CsVAs2O7 (C2) | DFT-HSE06 | net magnetic moment: 0.2 μB per atom
cobalt metastannate (R-3), -2% [0001] uniaxial strain | DFT (LDA) | net magnetic moment: 0.6 μB per atom